O_i point defect near the interface of a-HfO2 on a-In2O3, 1.7 Å into the amorphous HfO2 from interface 2, bonded to 2 In + 1 O at charge +2, bonded to 2 Hf + 1 In at charge -2
functional: HSE06 hybrid DFT
remark: one site in one model; not converged with the cell's size; its depth differs with its charge; this method missed its lab check
(+2/0) charge transition level above the a-In2O3 VBM: 1.57 eV
(+2/0) charge transition level below the CBM of amorphous In2O3: 0.46 eV
(+2/0) charge transition level above the a-HfO2 VBM: 1.59 eV
(+2/0) charge transition level below the CBM of amorphous HfO2: 3.97 eV